cubic Be$_{6}$CdHgTe$_{8}$ (space group F$\bar{4}$3m, no. 216) was studied in LDA, where its m$_{e}$* equals 0.14 m_e.
tetragonal Cs$_{2}$InBr$_{5}$ (space group P4/mmm, no. 123) (at the lattice parameters of Cs$_{2}$InCl$_{5}$) was studied in HSE06, where its m$_{e}$* equals 0.44 m_e.
rhombohedral GaAl$_{4}$PAs$_{4}$ (space group R3m, no. 160) (shear strain of +1.12% between the [1$\bar{1}$00] and [11$\bar{2}$0] directions) was studied in PBEsol (remark: doubtful), where its m$_{e}$* equals 0.33 m_e.
Within r2SCAN, La2ZnPtO6 (space group C2/m) (remark: doubtful) is found to have a m$_{e}$* of 1.29 m_e.
Within GLLB-SC, orthorhombic CBr$_{3}$F (space group Pnma, no. 62) (at a pressure of 4.5 GPa) (remark: doubtful) is found to have a m$_{e}$* of 2.95 m_e.
Within PBEsol, tetragonal YbFCl (space group P4/nmm, no. 129) (at a pressure of 6 GPa) (remark: doubtful: two programs disagree under PBEsol) is found to have a m$_{e}$* of 0.45 m_e.
monoclinic TaCl$_{3}$Br (space group C2/m, no. 12) was studied in optB88-vdW, where its m$_{e}$* equals 2.11 m_e.
Within r²SCAN+rVV10, WMo3S2Te6 (space group Imm2) (+1.5% biaxial strain in the (010) plane, other dimensions held) is found to have a m$_{e}$* of 0.59 m_e.
orthorhombic C$_{2}$N$_{2}$O (space group Pbca, no. 61) was studied in r2SCAN, where its m$_{e}$* equals 0.84 m_e.
LaTaO4 (space group I41/a) (at 5 GPa) was studied in PBEsol, where its m$_{e}$* equals 1.84 m_e.
Within r2SCAN, orthorhombic Mg$_{2}$MoO$_{5}$ (space group Cmcm, no. 63) (at a pressure of 5 GPa) is found to have a m$_{e}$* of 1.34 m_e.
Within r²SCAN+D3(BJ), CTe2 (space group R-3m) is found to have a m$_{e}$* of 0.85 m_e.